With r2SCAN, we obtain for the 12 In atoms in amorphous oxide of In and Ga in the atomic ratio 1:5 (non-defective cell, melt-quench realization 8) (remark: not checked against measurements; a learned potential made the glass) a standard deviation of the initial-state In 1s core-level shift across atoms of 0.31 eV, a lowest initial-state In 1s core-level shift (CLS) with respect to the mean binding energy of -0.57 eV and a highest In 1s binding energy shift from the atoms' average in the initial-state approximation of 0.35 eV. With r²SCAN with half a core hole, we obtain for an O atom (neighbours In at 2.08 Å (which has 5 O), In at 2.11 Å (4 O), In at 2.15 Å (5 O); 2.4 Å from the defect) at an O vacancy (charge 0; the missing O was bonded to 4 In; nearest metals In at 1.7 Å, In at 2.1 Å, In at 2.2 Å, In at 2.4 Å and Ga at 3.4 Å) in amorphous oxide with a metal composition of In:Ga:Zn = 3:1:2 (1 eV broadening, energies calibrated against the measured ZnO peak) (remark: such values missed their lab check; a learned potential made the glass; includes a lasting rearrangement of the glass) an E_onset (O K-edge, σ = 0.25 Mb) of 530.35 eV, a center of mass of the O K-edge XAS spectrum between 528 and 548 eV of 538.14 eV, a position of the 1st of 4 absorption peaks at the O K edge of 533.0 eV, an energy position of oxygen K-edge XANES peak 2 of 4 of 534.2 eV, an oxygen K-edge NEXAFS peak position (3rd peak out of 4) of 538.8 eV and a photon energy of the 4th of 4 absorption maxima at the oxygen K edge of 544.0 eV. Calculations on the gas-phase reaction InHCl2 + H2 → InH2Cl + HCl with ωB97X-D3(BJ) yield an entropy of reaction at 298 K and 1 bar of 20.3 J/(mol K) and a reaction zero-point energy change ΔE_ZPE of 3.9 kJ/mol. With r2SCAN, we obtain for Pd on Zr's site in ZrC (Fm-3m) (remark: not checked against measurements) a solution energy of Pd relative to bulk Pd and bulk Zr of 5.56 eV. Calculations on the model's 24 O atoms bonded to four Ga in the β-Ga2O3 in a stack of amorphous SiO2 film on a β-Ga2O3(001) substrate with PBEsol on HSE06 geometries (remark: atoms' shifts narrowly missed their lab check; one small model of the interface) yield a mean initial-state O 1s binding-energy shift (relative to the mean line inside the β-Ga2O3) of 0.32 eV, a lowest initial-state O 1s binding-energy shift (relative to the mean line inside the β-Ga2O3) of -0.23 eV and a highest initial-state O 1s binding-energy shift (relative to the mean line inside the β-Ga2O3) of 0.89 eV. Calculations on an orthorhombic (Pca2_1) Hf0.5Zr0.5O2(001) ferroelectric capacitor with Mo(110) electrodes at zero bias (8 cation planes thick, ordered alloy, bcc Mo strained to fit the film, abrupt single-domain model, polarization counted from cubic fluorite, with 1/2 O added and 1/2 H added for each outermost cation at its top interface, at the bottom electrode) with r²SCAN+rVV10 (remark: this method missed its lab check; includes any change in the interface's bonding) yield a Δφ_Bn on switching P from pointing toward the electrode to pointing away from it of 0.08 eV and a λ_eff of the electrode/film interface of 0.007 Å. With r2SCAN, we obtain for a Ga atom (bonded to 4 O; to 5 O without the defect; 1.96 Å from the defect) at an O vacancy (charge 0; the missing O was bonded to 3 Ga; nearest metals Ga at 1.4 Å, Ga at 1.6 Å, Ga at 2.0 Å, Zn at 3.4 Å and Ga at 3.5 Å) in amorphous oxide of Ga and Zn in the atomic ratio 2:1 (remark: not checked against measurements; a learned potential made the glass; with the core hole its sign may differ) an initial-state Ga 1s core-level binding energy shift relative to the Ga average in the defect-free film of 0.47 eV and an initial-state chemical shift of the Ga 1s XPS binding energy from the same atom's defect-free value of 0.65 eV. Calculations on In_{Ti} in Ti5Si3 (pentatitanium trisilicide) (P63/mcm) (most favorable crystallographically distinct site, rich conditions limited only by the pure elements or spontaneous vacancies, no other intermetallics or compounds included) with RPBE on r²SCAN geometries (remark: not checked against measurements) yield a dissolution energy of In from bulk In (Ti-rich) of 1.93 eV and a dissolution energy of In from bulk In (Si-rich) of 0.73 eV. With rev-vdW-DF2, we obtain for the band of the skeletal bend at N bonded to two C and two Mo (mixed with the rock of CH3 bonded to N; symmetric Mo-N stretch of N bonded to two C and two Mo; one mode per cell) at the reacting site before the step NMe2* → NMe* + CH3* (earlier: NMe2 is adsorbed alone) on pristine Mo(110) (supercell cross-section 1.1 nm²) (remark: such values missed their lab check in r2SCAN+rVV10) a harmonic vibrational wavenumber ν̃ of 501 cm-1. Calculations on F-adsorbed Au(111) (θ = 1.1 F/nm², initially adsorbate-free surface) (0.87 nm^2 surface supercell) with r²SCAN+rVV10 yield a broken back-bond count per simulation cell of 0. With r²SCAN+rVV10, we obtain for the band of the bend of OH bonded to Hf (one mode per cell) at the reacting site before the step O-H* + Si2Cl6 → O-Si(SiCl3)Cl2* + HCl (SiCl3 = trichlorosilyl) on hydroxylated (-111) surface of monoclinic HfO2 with 2.3 terminal OH/nm² and 2.3 bridging OH/nm² (supercell cross-section 1.3 nm²) a proportion of the band due to the named motion of 79 %. With r2SCAN, we obtain for In_{i} migration in rhombohedral perovskite lanthanum aluminium oxide (path: the lowest for long-range travel within one plane, charge +1) (remark: depends on the cell's size; not checked against measurements) a diffusion barrier of 1.11 eV.